Computed values

Crystal; Space group; Method; Weighted electron mobility, the mobility times the density-of-states mass to the power 3/2 [cm²/(V s)]; Electron mobility along c, where the crystal is tetragonal, trigonal or hexagonal [cm²/(V s)]
SrBi2O6; P-31m; PBEsol, with HSE06's band energies; 21; 51